Q: What does rVV10 give for Nb4MoNi (P4/mmm)?
A: The DOS near E$_{F}$ (about ±0.4 eV) is 1.022 states/eV per atom.

Q: What does PBEsol give for Vac$_{K}^{0}$ in trigonal KBiS$_{2}$ (P$\bar{3}$m1) (vs. pure elements, 36 atoms/cell)?
A: The E$_{f}$ is 2.87 eV.

Task: estimate the BEEF-vdW result for Al$_{Ti}^{0}$ in hexagonal Zr$_{2}$TiAl$_{3}$ (P6$_{3}$/mmc) (supercell of 36 atoms).
Answer: DOS near E$_{F}$ (about ±0.4 eV) 0.823 states/eV per atom

Q: What does r²SCAN give for a (110)-cut slab of La$_{5}$AgZn$_{4}$ (ca. 8 Å thick, outermost silver exchanged for lithium)?
A: The calculated band gap is 0.00 eV.

Task: estimate the PBEsol result for N$_{i}^{0}$ in trigonal HfNb$_{2}$VN$_{4}$ (P3m1) (vs. pure elements, 32 atoms/cell).
Answer: E$_{f}$ 4.19 eV

Q: What does BEEF-vdW give for Hf$_{Sn}$ in ilmenite CdSnO$_{3}$ (R$\bar{3}$) (1-in-8 replacement) (remark: doubtful: it includes the strain energy of another functional's geometry)?
A: The energy of substitution is -5.40 eV.

Q: What does HSEsol give for Ti2WCo3Ge3 (Amm2)?
A: The calculated band gap is 0.00 eV.

Task: estimate the PBEsol result for Cl substituting for O in CmO2 (Fm-3m) (1 in 16).
Answer: lattice parameter a 5.451 Å, average bond length at the dopant site (4 nearest neighbors) 2.517 Å and change in average atomic volume 5.346 %